[binary-encounter-Bethe (BEB) theory on G0W0 levels//ωB97X-D3(BJ)] gaseous Si(OH), name: hydroxosilicon (remark: not checked against measurements): electron energy at the ionization cross section maximum = 63 eV
[HSE06 + one-dimensional multiphonon theory] MgO (Fm-3m), Mn on Mg's site, net spin 4 μB at charge +1 and 5 μB at charge 0 (remark: from an extrapolated curve; other routes probably dominate; such values missed their lab check badly, and real capture can be far faster): direct nonradiative multiphonon hole capture cross section at room temperature, initial charge state 0 = 3.9e-21 cm², direct nonradiative multiphonon hole capture cross section at T = 150 K, initial charge state 0 = 3.9e-21 cm², direct nonradiative multiphonon hole capture cross section at T = 450 K, initial charge state 0 = 5.5e-21 cm², hole capture coefficient Cp at room temperature by direct multiphonon capture, initial charge state 0 = 3.1e-14 cm³/s, local Arrhenius activation energy of the cross-section for capturing a hole at charge 0, near 300 K = 0.01 eV
[r2SCAN+rVV10] hydroxylated α-cristobalite SiO2(101) (4.9 OH/nm², single silanols), etch step (*O)3SiF + H2O(g) → (*O)2SiF(OH) + *OH (H2O breaking the Si-O back bond; biaxially strained by -4%), 1.50 nm² supercell (remark: not checked against measurements): pre-reaction adsorption energy (negative = favorable) = -0.71 eV, product energy minus the sum of the isolated reactant energies = -0.37 eV
[r2SCAN on r2SCAN+rVV10 geometries] hydroxylated (0001) surface of wurtzite ZnO with 5.6 bridging OH groups per nm², reacted Cl2 (split into Cl (on Zn) and Cl (on O and Zn)), θ = 0.92 nm⁻² (remark: the slab has an unscreened polarization field; other products may be lower): ΔE_vac (adsorbate-covered minus adsorbate-free surface) = 1.53 eV
[HSE06 on r2SCAN geometries] low-density amorphous InGaZnO4 (5.24 g/cm³), O atom (bonded to 1 In and 2 Ga; 2.44 Å from the defect) at an O vacancy (charge +2; the missing O was bonded to 1 In, 1 Ga and 1 Zn; nearest metals Zn at 1.8 Å, In at 2.3 Å, Ga at 2.5 Å, Ga at 3.5 Å and In at 4.0 Å) (remark: such values missed their lab check; a learned potential made the glass; includes a lasting rearrangement of the glass): electric quadrupole coupling constant C_Q of the O-17 nucleus = 6.62 MHz
[DFT-r2SCAN] HfSiO4 (I41/amd), nickel in an interstitial position (remark: a lower state may be missing): μ_Ni in the PAW sphere at defect charge state q = +3 = 0.84 μ_B, μ_Ni in the PAW sphere at defect charge state q = +2 = 1.58 μ_B, μ_Ni in the PAW sphere at defect charge state q = +1 = 0.90 μ_B
[DFT-HSE06] zinc-blende Si0.5Ge0.5, manganese in an interstitial position, an ordered alloy, charge +2, spin 5/2, about Td symmetry, nucleus: Si with 4 Ge at 2.40 to 2.47 Å and 1 Mn at 2.51 Å, 2.51 Å from the atom with the most spin, mean of 4 alike (remark: the isotropic part lacks core polarization): isotropic hyperfine constant a(²⁹Si) = 3.64 MHz, ²⁹Si anisotropic HFCC A_aniso (A∥ = A_iso + 2A_aniso) = 0.87 MHz
[DFT (LDA)] Sc-doped tetragonal (P42/nmc) Hf0.25Zr0.75O2 with Sc on 12.5% of cation sites and compensating vacancies on 3.12% of O sites, zero stress, one Zr21Hf7Sc4O62 special quasirandom structure (SQS) (remark: not checked against measurements): pseudocubic short-axis length = 5.015 Å, intermediate pseudo-cubic cell parameter = 5.018 Å, longest pseudocubic axis = 5.058 Å
[HSE06 on r2SCAN geometries] amorphous In-Ga-Zn oxide (In:Ga:Zn = 3:1:1), In atom (bonded to 4 O and 1 H; to 4 O without the defect; 1.76 Å from the defect) at interstitial H (charge -1; as H on metal; nearest metals Zn at 1.7 Å, In at 1.8 Å, Zn at 2.8 Å, Ga at 3.1 Å and In at 3.2 Å) (remark: such values missed their lab check, which had only other elements; a learned potential made the glass; usually not the lowest form at this charge): ¹¹⁵In quadrupolar coupling constant C_Q = -395 MHz
[r2SCAN+rVV10 on r2SCAN geometries] clean Cu(111) dosed with 9.1 Cl atoms per nm², one impact of a neutral 15 eV Ar atom, impinging normally, impact parameters 0.84 Å (Cl, 1.6 Å above the top) and 0.17 Å (Cu, 0.4 Å below the top), slab 0 K (remark: not checked against measurements; the adsorbed layer starts crowded, so much of this may come from its strain's release; a longer run might end differently; one trajectory, not a mean): total-energy difference, final state (relaxed slab, departed species at rest) minus initial state (undisturbed slab, free projectile) = -2.10 eV
[RPBE on rescaled PBEsol geometries] Al (Fm-3m), adsorbed atomic C on the (111) surface, unreconstructed, with the B step (close-packed, with a triangular microfacet), on the vicinal (332) surface with terraces 13.1 Å wide, one C per 8.5 Å of step, with C at the step, bonded to 1 Al of the terrace, 1 Al of the step's edge and 2 Al of the step's foot (remark: not checked against measurements; sensitive to the k-mesh): energy relative to the most stable terrace site = -0.21 eV
[r2SCAN+rVV10] OH-covered monoclinic HfO2(-111) (2.3 terminal OH nm⁻², 2.3 bridging OH nm⁻²), gain peak (mostly the O-H stretch of hydrogen-bonded OH bonded to three Hf) in the infrared difference spectrum (after less before, reacting groups only, field normal to the surface, 20 cm-1 line width) of the step O-H* + O-MoO2Cl* → (O)2MoO2* + HCl (earlier: MoO2Cl2 binds at O-H and loses Cl as HCl), 1.3 nm² supercell (remark: not checked against measurements; other bonds also changed, which the equation doesn't show; the product may have lower forms): IR intensity increase ΔI per cell, as one line of the same peak height = 45 km/mol